## BaSeS (Cmcm), neutral selenium vacancy, 30-atom cell, chemical potentials of the pure elements
rVV10 results
E_form: 0.23 eV

## tantalum ruthenium silicide (Ta2RuSi2) (C2/m), neutral silicon vacancy, 30-atom cell, chemical potentials of the pure elements
BEEF-vdW results
E_form: 3.13 eV

## ordered PbS0.75Te0.25 (Cm), neutral interstitial hydrogen, 32-atom cell, chemical potentials of the pure elements
DFT-LDA results
remark: doubtful: it includes the strain energy of another functional's geometry
E_form: 0.47 eV

## iridium rhodium sulfide (IrRh5S8) (I-4m2), neutral rhodium on the sulfur site (next to 1 Ir and 3 Rh), 28-atom cell, chemical potentials of the pure elements
PET-OMat-S (machine-learned potential) results
E_form: 2.67 eV

## AlBNP (Pmc2_1), neutral boron on the aluminum site, 64-atom cell, chemical potentials of the pure elements
r2SCAN+D3(BJ)-ATM results
remark: doubtful: the cell isn't fully relaxed
E_form: 1.96 eV

## LaScGa2 (Fm-3m), neutral H interstitial, 32-atom cell, from the pure elements
r2SCAN+D3(BJ)+SOC results
remark: doubtful: it includes the strain energy of another functional's geometry
E_form: 0.08 eV

## intermetallic RuPt2CuAl2 (P-4m2), neutral copper on the platinum site, 24-atom cell, chemical potentials of the pure elements
DFT (PBEsol) results
E_form: 1.32 eV

## Ta2W2S7Te (P1), neutral sulfur vacancy (site 2 of 7), 24-atom cell, chemical potentials of the pure elements
DFT (r2SCAN) results
remark: doubtful: it includes the strain energy of another functional's geometry
E_form: 3.43 eV